Calculated properties

Within DFT (r2SCAN), Ta<sub>3</sub>Ru (Fm-3m) is found to have a calculated band gap of 0.00 eV.
Within DFT (r2SCAN), TiTaW(11-20) surface (P3m1) (film thickness 9.0 Å) is found to have a surface energy of 2.58 J/m2.
A neutral Ba vacancy (V<sub>Ba</sub>) (9-fold site) in Ba<sub>8</sub>IrO<sub>2</sub> (P-1) (33-site supercell) was studied in vdW-DF (remark: doubtful: the average over energy may be far from the value at the Fermi level itself, and can even change the other way), where its density of states within about 0.4 eV of the Fermi level equals 0.572 states/eV per atom.
In<sub>3</sub>Al<sub>2</sub>P<sub>5</sub> (Cm) was studied in DFT-PBEsol, where its formation energy equals -0.35 eV/atom.
Within DFT (r2SCAN), CaTiIrGa (F-43m) is found to have a volume of 16.6 Å³/atom.
Within hybrid DFT (HSE06), Lu substituting for Sr in SrZrO3 (Pnma) (1 in 8) is found to have a calculated widest gap near the Fermi level of 5.463 eV and a calculated gap between filled and empty levels of 0.000 eV.
Within HSEsol, B at the C position (B<sub>C</sub>) in Mn(dca)2 (P4<sub>2</sub>/mnm) (B doping level: 6.25%) (remark: not the ground state) is found to have a calculated widest gap near the Fermi level of 3.154 eV, a calculated gap between filled and empty levels of 3.154 eV, a net spin moment of the cell of 19 μB and a largest spin moment on one atom of 4.385 μB.
CmCl<sub>3</sub>(0001) surface (P6<sub>3</sub>/m) (film thickness 4.1 Å) was studied in PBEsol+U, where its net magnetic moment equals 1.75 μB/atom.